{"formula": "rhombohedral Sn3WSe8", "sg": "R-3m, #166", "xc": "rev-vdW-DF2", "ΔH_f [eV per atom]": -0.3}
{"formula": "RuCo2NiPtAl5", "sg": "Amm2", "xc": "r²SCAN", "ΔH_f [eV per atom]": -0.7}
{"formula": "trigonal CoAu3C6N6", "sg": "P-31m, #162", "xc": "revTPSS", "remark": "doubtful: it includes the strain energy of another functional's geometry", "ΔH_f [eV per atom]": 0.4}
{"formula": "tetragonal Mo8Ru", "sg": "I4/mmm, #139", "xc": "SevenNet-0 (machine-learned potential)", "ΔH_f [eV per atom]": 0.0}